DFT results

1. alpha-GaN, W dopant on a Ga site (W_Ga), charge +2, spin 1/2, about Cs symmetry, nucleus: Ga with 4 N at 1.91 to 2.06 Å, 3.2 Å from the atom with the most spin, mean of 2 alike: r²SCAN on HSE06 geometries nuclear quadrupole coupling constant (NQCC) of gallium-69 36.1 MHz, site spin magnetisation (Voronoi-cell integration) 0.004 electrons